## first-layer C_Si antisite with one dangling bond and three C nearest neighbors close to the SiO₂ interface on the polar surfaces of 4H-SiC (model 4), 0.9 Å into the 4H-SiC from interface 1, the Si face, (0001), of 4H-SiC against SiO2, total charge 0, reaction: C• + H2S → C-SH + H
HSE06 results
remark: one path at one site in one model; the released atom ends up bonded, not free; not checked against measurements
initial-state energy, EIS, with the lone neutral dangling bond and H₂S in the gas phase as the energy zero: 1.50 eV
ΔETS vs. DB⁰ + H₂S(g): 2.52 eV
ΔEFS vs. DB⁰ + H₂S(g): 0.20 eV

## silicon dangling bond back-bonded to one oxygen and two germanium atoms near the interface of HfO₂/SiO₂ on Si₀.₇₅Ge₀.₂₅(001) biaxially strained to match silicon, 0.4 Å into the Si0.75Ge0.25 from interface 4, the lower (001) face of Si0.75Ge0.25 against SiO2, total charge 0, reaction: among the atoms of Si• + H2S, a step that breaks Hf-S and forms Si-S and Hf-H
r²SCAN results
remark: one path at one site in one model; not checked against measurements
initial-state energy, EIS, with the lone neutral dangling bond and H₂S in the gas phase as the energy zero: -0.60 eV
ΔEFS vs. DB⁰ + H₂S(g): -0.17 eV